Simulation summary

Within HSE06 on r2SCAN geometries, an In atom (neighbours O at 2.05, 2.10, 2.26 and 2.40 Å; H at 1.76 Å; nearest metal Zn at 3.13 Å; 1.76 Å from the defect) at interstitial H (charge -1; as H on metal; nearest metals In at 1.8 Å, Ga at 2.7 Å, Zn at 2.8 Å, Ga at 3.1 Å and In at 3.3 Å) in amorphous InGaZnO4 of low density (4.75 g/cm³) (remark: such values missed their lab check, which had only other elements; a learned potential made the glass; usually not the lowest form at this charge) is found to have a quadrupole coupling C_Q of ¹¹⁵In of -389 MHz and a field-gradient asymmetry η of 0.77.